compound; case; functional; remark; result
bare W(110) surface; "reaction [C4H9S]* + MoCl5 → Cl* + [C4H9S]MoCl4 at a full inhibitor layer of butanethiol (bound by BuSH → C4H9S* + ½ H2; 6.1 per nm²), surface cell area 1.48 nm²"; r2SCAN+rVV10; "not checked against measurements; the top may be a constrained point on the way into the layer"; transition-state energy relative to the separated reactants 1.08 eV
amorphous HfO2 with 6.7 OH per nm²; reaction MoOCl4 → MoOCl3* + Cl*, 1.19 nm² cell; r2SCAN+rVV10; "this method missed its lab check on barriers; a lower path may exist; a proton moves first, over the path's highest saddle; one patch of a glass that a learned potential made; other bonds change too"; transition-state energy (relative to the separated reactants, after a proton's move) -1.75 eV